According to TPSS, a sheet of SnS2 (+3% biaxial strain in its plane) has an ionization energy of 7.08 eV.

According to LDA, a nanosheet of AuHO2 (uniaxial ε = -0.75% along the shortest lattice translation) (remark: doubtful) has an ionization energy of 6.20 eV.

At the HSE06@PBE level, a sheet of W3MoTe8 shows an ionization energy of 4.81 eV.

According to HSE06@PBE, a nanosheet of tin cadmium selenide (SnCdSe2) (lattice fixed to that of SnHgSe2) (remark: doubtful) has an ionization energy of 5.90 eV.

At the LDA level, a nanosheet of calcium dichloride (CaCl2) shows an ionization energy of 8.36 eV.

At the GGA-PBE level, a sheet of GeGaSbTe4 (+2.4% biaxial strain in its plane) (remark: doubtful) shows an ionization energy of 5.14 eV.

At the GGA-PBE level, a sheet of Zr2PtSe6 (on the lattice of HfZr2Se6) shows an ionization energy of 5.76 eV.

According to GGA-PBE, a nanosheet of In4Se3S (+0.8% in-plane biaxial strain) (remark: doubtful) has an ionization energy of 5.94 eV.

According to GGA-PBEsol, a nanosheet of cadmium zinc fluoride (CdZnF4) (uniaxial ε = +3.6% along the shortest lattice translation) has an ionization energy of 8.70 eV.

At the optB88-vdW level, a nanosheet of Mo2W2S5Se3 (uniaxial strain of +3.6% in the sheet plane, transverse to the shortest primitive vector) (remark: doubtful) shows an ionization energy of 5.30 eV.

At the LDA level, a nanosheet of BiSbS3 (remark: doubtful) shows an ionization energy of 6.02 eV.

According to HSE06, a sheet of HfSTe (-0.5% biaxial strain in its plane) (remark: doubtful) has an ionization energy of 4.66 eV.

According to r²SCAN, a nanosheet of cadmium diiodide (CdI2) (+3% in-plane biaxial strain) has an ionization energy of 6.88 eV.

According to r²SCAN, a nanosheet of tin platinum selenide (SnPtSe4) (uniaxial strain of -1.2% in the sheet plane, transverse to the shortest primitive vector) has an ionization energy of 5.83 eV.

According to HSE06, a nanosheet of manganese nickel chloride (MnNiCl4) (lattice fixed to that of CdNiCl4) has an ionization energy of 7.75 eV.

At the GGA-PBEsol level, a nanosheet of InBi2Sb3S9 (remark: doubtful) shows an ionization energy of 5.78 eV.

At the rSCAN level, a nanosheet of tin platinum sulfide (SnPtS4) (+2% in-plane biaxial strain) shows an ionization energy of 6.64 eV.

At the MS2 level, a nanosheet of Cd2PCl (remark: doubtful) shows an ionization energy of 4.62 eV.

According to HSE06, a nanosheet of boron nitride (BN) (+3% in-plane biaxial strain) has an ionization energy of 6.73 eV.

At the GGA-PBE level, a nanosheet of Ga2SeS (+2% uniaxial strain along the shortest lattice vector, other dimensions fixed) (remark: doubtful) shows an ionization energy of 5.86 eV.

At the GGA-PBE level, a sheet of CaH2O2 (+1.5% biaxial strain in its plane) shows an ionization energy of 4.92 eV.

According to MS2, a nanosheet of indium gallium sulfide (In3GaS4) (remark: doubtful) has an ionization energy of 6.60 eV.

According to GGA-PBE, a nanosheet of BiSb3Se6 has an ionization energy of 5.59 eV.

According to HSE06, a nanosheet of scandium sesquitelluride (Sc2Te3) (uniaxial ε = +2% along the shortest lattice translation) has an ionization energy of 5.77 eV.